DFT results

Q: What does PBE give for InAl₂GaO₆ (space group R3, #146)?
A: The ΔE_mix vs. R3 InGa₃O₆ and R3 InAl₃O₆ is 0.762 meV per atom.